* PtRbCs5Te2 (Amm2, #38): r2SCAN+rVV10 calculated E_gap 1.82 eV
* Cd2InO2(BO3) (Pbam): HSE calculated E_gap 2.87 eV
* GaOCl (gallium oxide chloride) (Pca21, #29): HSE06+D3 calculated E_gap 4.37 eV
* ordered ZrTe0.5S1.5 (P-3m1, #164): r2SCAN+rVV10 calculated E_gap 0.25 eV